- monoclinic hafnium oxide [P21/c], F-Ca pair (F_i–Ca_Hf), net spin 1 μB at charge -2 and 0 μB at charge -3, in a metastable form at charge -3: HSE (remark: one charge is never the lowest (negative U); the host also self-traps holes; from an extrapolated curve; such barriers missed their lab check, and real ones can be far lower) classical capture barrier from the configuration-coordinate curves (hole capture at charge -3) 0.15 eV